Calculated properties

Task: estimate the WC result for a slab model of the (0001) surface of CdSnO3 (about 15 Å thick (on the ordered crystal's own axes), with Sr for the outermost Cd).
Answer: electron affinity 1.5 eV

Q: What does r²SCAN+rVV10 give for the (101) surface of TlInSe2 (space group I4/mcm) (5.1 Å film) (remark: doubtful: it includes the strain energy of another functional's geometry)?
A: The surface energy is 0.4 J/m².

Task: estimate the optB88-vdW result for the (001) TiO2 surface (space group Pnma, orthorhombic) (9.0 Å film).
Answer: electron affinity 4.0 eV
In the lab, TiO2 (phase not stated) shows an electron affinity of 4.1 eV.

Task: estimate the PBEsol result for phosphorus replacing oxygen (P_O) (site 2 of 4) in LaYNb2O8 (space group C2, monoclinic) (6.25% P).
Answer: calculated widest gap near the Fermi level 0.736 eV and calculated gap between filled and empty levels 0.284 eV

Task: estimate the optB88-vdW result for a neutral tellurium vacancy (V_Te) (site 4 of 6) in a sheet of Bi3SbTe6 (20-atom cell).
Answer: ionization potential 4.7 eV

Task: estimate the r²SCAN result for aluminum replacing germanium (Al_Ge) in pyrochlore Y2Ge2O7 (1 in 8) (remark: doubtful).
Answer: net spin moment of the cell 0.000 μB and largest spin moment on one atom 0.000 μB

Task: estimate the PBE result for strontium replacing rubidium (Sr_Rb) in CsRbNiF6 (space group F-43m, cubic) (1 in 4) (remark: doubtful: it includes the strain energy of another functional's geometry).
Answer: substitution energy -3.2 eV

Q: What does PET-OMat-S (machine-learned potential) give for NiAg2Al3 (space group P4/mmm)?
A: The elastic constant C44 is 20.91 GPa, the Poisson's ratio (Hill average) is 0.386, the longitudinal speed of sound in a polycrystal is 4.573 km/s, the transverse speed of sound in a polycrystal is 1.967 km/s and the elastic Debye temperature is 267.8 K.

Task: estimate the PET-OMat-S (machine-learned potential) result for the (010) ordered Ta0.5Nb0.5N surface (space group Pmm2, orthorhombic) (13.2 Å film).
Answer: surface energy 2.6 J/m²

Task: estimate the MACE-MPA-0 (machine-learned potential) result for the (100) ordered PbS0.4Se0.6 surface (space group I4/mmm, tetragonal) (8.5 Å film).
Answer: surface energy 0.2 J/m²

Q: What does PBE give for a neutral gold vacancy (V_Au) in MgAu2SiO4 (space group P-3m1, trigonal) (32-atom cell) (remark: doubtful: the average over energy may be far from the value at the Fermi level itself, and can even change the other way)?
A: The density of states within about 0.4 eV of the Fermi level is 0.489 states/eV per atom.

Q: What does PBEsol give for a slab model of the (11-20) surface of YB2 (about 10 Å thick, with Zr for the outermost Y)?
A: The mean distance to the nearest neighbour is 2.041 Å, the height between the outermost atoms is 8.030 Å and the distance from a replaced site to the nearest atom of the rest of the film is 2.598 Å.